With HSE06 hybrid DFT, we obtain for a near-interface O vacancy with both H and F added, for a-SiO2 on a-InGaZnO4 (0.3 Å into the amorphous SiO2 from interface 1) (remark: one site in one model) a net spin polarization N↑ − N↓ in charge state +2 of 0.00 Bohr magnetons.

Calculations on the intralayer interstitial Si_i in unsupported monolayer WSi2N4 with HSE06 hybrid DFT (remark: the same atoms are lower as another defect; such sites, shapes and spins missed their lab check) yield a total spin moment, charge state +2 of 0.0 Bohr magnetons, a total spin moment, charge state +1 of 1 Bohr magnetons, a total spin moment, charge state 0 of 2 Bohr magnetons and a total spin moment, charge state -1 of 1 Bohr magnetons.